Computed values

compound & symmetry & system & method & remark & E_form [eV] \\
\hline
ordered W0.5Mo0.5S1.5Se0.5 & - & neutral S antisite on the W site in a sheet, vs. pure elements, 36 atoms/cell & r2SCAN+SOC & doubtful: it includes the strain energy of another functional's geometry & 6.14 \\
SrHfP2O8 & C2/m & neutral O interstitial, vs. pure elements, 36 atoms/cell & SevenNet-0+D3(BJ) (machine-learned potential) & - & 1.98 \\
MnCoPd6 & P4/mmm & neutral Co monovacancy, vs. pure elements, 32 atoms/cell & PET-OMat-S (machine-learned potential) & - & 0.86 \\
LaNi6Si4 & P-6m2 & neutral Si monovacancy (9-fold site), vs. pure elements, 33 atoms/cell & r2SCAN+rVV10 & - & 3.49 \\
Ge13C & I-4m2 & neutral Ge monovacancy (site 6 of 7), C-rich environment, 28 atoms per supercell & PBEsol & - & 2.38 \\
ordered ZnS0.5Se0.5 & Cm & neutral Se antisite on the S site (site 2 of 4), vs. pure elements, 32 atoms/cell & HSE06 & - & 0.18 \\
Mo3Pd13 & Amm2 & neutral Pd antisite on the Mo site (next to 1 Mo and 11 Pd), Mo-rich environment, 32 atoms per supercell & r2SCAN+rVV10+SOC & doubtful: it includes the strain energy of another functional's geometry & -0.04 \\
La2NiGa10 & I4/mmm & neutral Ga monovacancy (site 1 of 4), vs. pure elements, 26 atoms/cell & PBEsol & - & 0.60 \\
NiAu4Zn3 & P4/mmm & neutral Au monovacancy (next to 6 Au, 4 Ni and 4 Zn), vs. pure elements, 32 atoms/cell & WC & doubtful: it includes the strain energy of another functional's geometry & 1.82 \\
PtAuAl4 & P4/mmm & neutral Au monovacancy, vs. pure elements, 24 atoms/cell & PET-OMat-S (machine-learned potential) & - & 2.75 \\
Mg5Y & R32 & neutral Mg antisite on the Y site, Mg-rich environment, 24 atoms per supercell & r2SCAN & - & 0.01 \\
SrVZnF6 & P312 & neutral F vacancy, 27-atom cell, from the pure elements & SOGGA & doubtful: it includes the strain energy of another functional's geometry & 4.46 \\
ordered In0.125Ga0.75Al0.125P & P1 & neutral Ga monovacancy (site 2 of 6), vs. pure elements, 32 atoms/cell & SCAN+rVV10 & doubtful: it includes the strain energy of another functional's geometry & 3.09 \\
Ti2Ta5 & I4/mmm & neutral Ta monovacancy (next to 8 Ta), Ta-rich environment, 35 atoms per supercell & vdW-DF2 & doubtful: it includes the strain energy of another functional's geometry & 1.86 \\
Ti2TaRu6Al3 & P-3m1 & neutral Al monovacancy (site 2 of 2), vs. pure elements, 36 atoms/cell & r2SCAN-L & doubtful: it includes the strain energy of another functional's geometry & 4.73 \\
BaCo2Ga3 & Cmcm & neutral Ga-on-Co antisite, 24-atom cell, from the pure elements & HSE06 & doubtful: it includes the strain energy of another functional's geometry & -0.67 \\
SrLaAgS2Te & Cmcm & neutral Te interstitial, vs. pure elements, 36 atoms/cell & SevenNet-0 (machine-learned potential) & - & 0.91 \\
Ti2S3 & P-31c & neutral Ti vacancy (site 1 of 3), 40-atom cell, Ti-rich & r2SCAN & - & 3.54 \\
Zr4GeP2 & P2_1/m & neutral Zr antisite on the Ge site, vs. pure elements, 28 atoms/cell & PBEsol & - & 3.57 \\
W2Rh3Zn & P4/mmm & neutral Zn antisite on the Rh site (next to 4 Rh, 4 W and 4 Zn), vs. pure elements, 24 atoms/cell & r2SCAN & - & 0.81 \\
La5Ru3Ga2 & I2_13 & neutral Ru antisite on the La site (4-fold site), vs. pure elements, 40 atoms/cell & r2SCAN & doubtful & 2.06 \\
Sn4PtS9Se & P3m1 & neutral Sn monovacancy (site 3 of 4), vs. pure elements, 45 atoms/cell & PET-OMat-S+D3(BJ) (machine-learned potential) & - & 3.11 \\
MgPd2Zn & P4/mmm & neutral Pd-on-Mg antisite, 32-atom cell, from the pure elements & r2SCAN & - & 0.54 \\
CaY2ZrP4 & P2/m & neutral Y monovacancy (site 1 of 2), vs. pure elements, 32 atoms/cell & MS-PBEl & doubtful: it includes the strain energy of another functional's geometry & 6.47 \\